Computed values

compound; space group; theory; remark; magnetic moment per atom [Bohr magnetons per atom]
thulium nickel phosphide TmNiP; #194; DFT-r2SCAN; 4f moments left out; 0.0